DFT results

1. tetragonal TaMoN [P4/nmm]: DFT (r2SCAN) mean density of states in a window of roughly ±0.4 eV centred on E_F 0.268 states/eV per atom
2. monoclinic NbMoIr₂Co₄ [Pm], SL with (m, n) = (1, 1): DFT (r2SCAN) formation energy from the elements -0.12 eV atom⁻¹